At the GGA-PBEsol level, the (100) surface of Cu3Sn (space group I4/mmm) (3.8 Å film) shows a work function of 4.36 eV.
According to r²SCAN+rVV10, the (10-10) surface of AgCrTe2 (space group R-3m) (5.7 Å film) has a density of states within about 0.2 eV of the Fermi level of 0.387 states/eV per atom, a spin polarisation near the Fermi level of 41.83 % and a largest spin moment on one atom of 3.943 μB.
At the r²SCAN+D3(BJ) level, a 2D sheet of monoclinic SbAsO3 (space group P2_1/c) (1-layer) shows an electron affinity of 1.73 eV.
According to HSE, sulfur-site antimony in orthorhombic Y2SSe2 (space group Cmcm) (on 1 of 6 sublattice sites) has a theoretical widest gap near the Fermi level of 0.679 eV and a theoretical gap between filled and empty levels of 0.000 eV.
Experimentally, CoPS (pyrite-type derivative, tetragonal) has a band gap of 0.4 eV (298 K). At the evGW@r²SCAN level, orthorhombic CoPS (space group Pmn2_1) shows a theoretical band gap of 1.53 eV.
According to r²SCAN, trigonal TaWMo2C4 (space group P3m1) has a lattice constant a of 2.940 Å and a lattice constant c of 11.36 Å.
According to r²SCAN+SOC, a neutral arsenic interstitial in monoclinic LaY5As6 (space group C2/m) (calculated in a cell of 36 atoms) has a density of states within about 0.4 eV of the Fermi level of 0.136 states/eV per atom.
According to HSE, Mn2AlSi (space group P4/mmm) has a density of states within about 0.4 eV of the Fermi level of 0.432 states/eV per atom, a spin polarisation near the Fermi level of -47.07 % and a largest spin moment on one atom of 3.020 μB.
At the r²SCAN level, chlorine-site oxygen in matlockite-type CaHCl (on 1 of 16 sublattice sites) shows a substitution energy of 2.07 eV.
At the GGA-PBEsol level, the monoclinic YS2 (010) surface (space group C2/m) (film 4.3 angstroms in thickness) shows an electron affinity of 3.39 eV.
At the TM level, the orthorhombic CaPtH4 (100) surface (space group Immm) (film 5.8 angstroms in thickness) shows a theoretical smallest direct gap of 1.478 eV.
At the GGA-PBEsol level, a neutral Sn-on-Se antisite in LaSnSe (space group I4/mmm) (30-atom cell, from the pure elements) (remark: doubtful) shows a formation energy of 1.65 eV.
At the vdW-DF-C09 level, a neutral Cu-on-Mg antisite in Mg3Y3IrAgCu (space group P3) (27-atom cell) shows a density of states within about 0.4 eV of the Fermi level of 0.744 states/eV per atom.
According to GGA-PBEsol, tetragonal Zr5Rh4Cu (space group P4/mmm) has a formation energy of -0.63 eV/atom.
At the GGA-PBEsol level, a neutral vacancy on the cesium sublattice in monoclinic CsRbK2Cl4 (space group P2/m) (calculated in a cell of 32 atoms) shows a theoretical widest gap near the Fermi level of 4.991 eV and a theoretical gap between filled and empty levels of 0.000 eV.
According to GGA-PBEsol, the orthorhombic BiMnO3 (100) surface (film 8.4 angstroms in thickness) has an electron affinity of 4.67 eV.
According to EV93, the monoclinic Sr4O3F2 (001) surface (space group C2/m) (film 15.3 angstroms in thickness) has an ionization energy of 4.07 eV.
According to GGA-PBEsol, the cubic ZrAuZn2 (110) surface (space group Fm-3m) (film 6.7 angstroms in thickness) has a theoretical band gap of 0.00 eV.
According to PET-OMat-S (machine-learned potential), the monoclinic SrCaAg (001) surface (space group C2/m) (film 7.2 angstroms in thickness) has a surface energy of 0.38 J/m2.
At the r²SCAN level, rhombohedral Ga4BiSb3S8 (space group R-3m) shows a density of 5.103 g/cm³, a mean distance to the nearest neighbour of 2.810 Å, a lattice constant a of 7.987 Å, a lattice constant c of 19.61 Å, a mean distance from Bi to its 6 nearest neighbours of 2.840 Å and a mean distance from Sb to its 6 nearest neighbours of 2.795 Å.
At the LDA level, V2WFe4Ga (space group Pmmm) (remark: doubtful: the run may have ended in a false, metastable or unconverged electronic or spin state) shows a density of states within about 0.4 eV of the Fermi level of 1.632 states/eV per atom and a largest spin moment on one atom of 0.000 μB.
At the LDA level, aluminum-site cadmium in rhombohedral ZnAlAsS (space group R3m) (on 1 of 16 sublattice sites) (remark: doubtful) shows a net spin moment of the cell of 0.381 μB and a largest spin moment on one atom of 0.059 μB.
At the r²SCAN level, a neutral vacancy on the chromium sublattice (site 2 of 2) in tetragonal Cr2Ti2NbN5 (space group I4mm) (calculated in a cell of 50 atoms) (remark: not the ground state) shows a density of states within about 0.4 eV of the Fermi level of 0.308 states/eV per atom, a spin polarisation near the Fermi level of -7.68 % and a largest spin moment on one atom of 2.524 μB.
According to r²SCAN, a neutral vacancy on the tellurium sublattice (site 2 of 3) in orthorhombic Zn8SSeTe6 (space group Pmm2) (32-site supercell, all Δμ = 0 relative to the elemental phases) has a formation energy of 3.24 eV.
According to HSE, monoclinic Ba4In4As3P (space group Pm) has a density of states within about 0.4 eV of the Fermi level of 0.139 states/eV per atom.
At the optB88-vdW level, B8 AlP shows a density of states within about 0.4 eV of the Fermi level of 0.187 states/eV per atom.
According to GGA-PBEsol, monoclinic SnGe2Si3N8 (space group Cc) has a formation energy of -0.59 eV/atom.
According to GGA-PBEsol, Ca substituting for Ba (17-fold site) in Ba3Ag8Ga3 (space group P-1) (1 in 6) has a substitution energy of -0.28 eV.
At the LDA level, monoclinic Y6Pd3In22Sn2 (space group P2) (far configuration) shows a density of states within about 0.4 eV of the Fermi level of 0.417 states/eV per atom.
According to HSE, the monoclinic MgPbS2 (100) surface (space group C2/m) (film 22.5 angstroms in thickness) has a surface energy of 0.13 J/m2.
At the r²SCAN level, the rhombohedral ordered Mg0.5Cd0.5Te (11-20) surface (space group R3m) (film 4.6 angstroms in thickness) shows a surface energy of 0.28 J/m2.
At the PET-OMat-S (machine-learned potential) level, monoclinic PtCd3Ag (space group Cm) shows a shear modulus (Hill average) of 18.65 GPa, a Young's modulus (Hill average) of 52.04 GPa, a highest zone-centre vibration of the computed cell of 147.2 cm⁻¹, an energy of mixing from PtAg4 and PtCd4 in the I4/m structure of -46.42 meV/atom, a Poisson's ratio (Hill average) of 0.395 and a longitudinal speed of sound in a polycrystal of 3.103 km/s.